Simulation summary

GaAs(110)–HfO2 interface structure, mean line of the regular As atoms inside the GaAs in a stack by HSE06 ΔSCF (remark: one small model of the interface) → solid-minus-gas difference in arsenic 3d binding energy, taken from the top of the GaAs valence band for the solid and from the vacuum level for AsH3 gas -8.38 eV
fully strained In0.5Ga0.5As epilayer on InP(001), mean line of the regular As atoms inside the In0.5Ga0.5As in a stack by r²SCAN ΔSCF on HSE06 geometries (remark: one small model of the interface; the alloy is an ordered stand-in) → solid-minus-gas difference in arsenic 3d binding energy, taken from the top of the In0.5Ga0.5As valence band for the solid and from the vacuum level for AsH3 gas -8.39 eV
HfO2/SiO2 on Si(001), added As atom (bonded to 1 O at 1.83 Å and 2 Si at 2.38 to 2.39 Å; 0.5 Å into the Si from the Si/SiO2 interface at the channel's upper face) at a Si dangling bond (backed by two Si and one O) with As in place of the Si (charge 0; 0.5 Å into the Si from the Si/SiO2 interface at the channel's upper face) in a stack by r²SCAN ΔSCF on HSE06 geometries (remark: atoms' shifts narrowly missed their lab check; one small model of the interface) → difference of the As 3d binding energy from that of gaseous AsH3 (the solid's counted from the valence band maximum of Si, and the gas's from the vacuum level) -7.19 eV
Al2O3 on Ga-terminated GaAs(001), mean line of the regular As atoms inside the GaAs in a stack by HSE06 ΔSCF (remark: one small model of the interface) → solid-minus-gas difference in arsenic 3d binding energy, taken from the top of the GaAs valence band for the solid and from the vacuum level for AsH3 gas -8.36 eV